DFT results

InAl7N8 [P3m1, trigonal], same cell size and shape as GaAl7N8 | DFT-r2SCAN | average distance from each atom to its closest neighbor: 1.873 angstrom | mean distance between the indium site and the 4 closest atoms: 2.062 angstrom